Calculated properties

Q: What does r2SCAN meta-GGA give for Pa2O2Se in P-3m1, No. 164?
A: The formation energy is -2.85 eV/atom.

Task: estimate the r2SCAN meta-GGA result for Sc8P3NS3 in R-3m.
Answer: wavelength (dip in reflectance) 610 nm and reflectance (dip in reflectance) 24 %

Task: estimate the r2SCAN meta-GGA result for La6AgSn in I4/mmm, No. 139.
Answer: calculated band gap 0.00 eV

Task: estimate the r2SCAN+rVV10 shifted to the HSE06 gap result for Ca5GeSe6 in C2/m, No. 12.
Answer: onset of direct absorption at 1 per μm 3.46 eV, calculated onset above band gap 0.54 eV, onset of direct absorption at 10 per μm 3.86 eV, direct absorption at 589 nm 0.00 per μm and efficiency of an ideal solar cell 0.5 μm thick by direct absorption 1.3 %

Q: What does r2SCAN meta-GGA give for cadmium(II) oxide (CdO) in Pm-3n, No. 223?
A: The field gradient Vzz (Cd) is -9.84 ×10²¹ V/m², the field gradient's asymmetry (Cd) is 0.00, the field gradient Vzz (O) is 2.29 ×10²¹ V/m², the field gradient's asymmetry (O) is 0.00, the quadrupole coupling size (O) is 1.42 MHz and the highest NQR line (O) is 0.425 MHz.

Q: What does r2SCAN meta-GGA give for Zr3Mn in P4/mmm, No. 123?
A: The absorption of a small sphere in water (400 to 700 nm) is 16 μm²/μm³ and the absorption of a small sphere in water (700 to 1350 nm) is 4.0 μm²/μm³.

Task: estimate the r2SCAN meta-GGA result for RhPt5Zn6 in P2/m, No. 10.
Answer: mean Bader charge (Rh) -0.40 e, mean Bader charge (Pt) -0.69 e and mean Bader charge (Zn) 0.64 e

Task: estimate the r2SCAN meta-GGA result for BaAg2In5 in Immm, No. 71.
Answer: colour CIELAB (L*) 88, colour CIELAB (a*) 0.00, colour CIELAB (b*) 4 and colour CIELAB (C*) 4